We ran DFT-r2SCAN on ReSn7Ga16O32 (space group Cm, no. 8) (remark: the magnetic order is undecided) and found that its largest atomic moment is 1.46 μB, its magnetisation is 0.04 T and its lead of parallel spins over the best other order is -0.1 meV per magnetic atom. When In2BaSe4 (space group P4/nbm, no. 125) is calculated with r2SCAN+rVV10, the magnetic moment is 0.00 μB/atom. We ran DFT-r2SCAN on Rb2MgWO10As2 (space group P1, no. 1) and found that its magnetic moment is 0.00 μB/atom. When Al3BN4 (space group Cm, no. 8) is calculated with r2SCAN+rVV10, the magnetic moment is 0.00 μB/atom.